TlHg3 [Pm-3m], cell parameters taken from MgHg3 / vdW-DF-C09 (remark: doubtful) / Fermi velocity averaged over the Fermi surface 14.32 10⁵ m/s
AuSbTeSe [R3m] / DFT (r2SCAN) (remark: doubtful) / Fermi velocity averaged over the Fermi surface 8.888 10⁵ m/s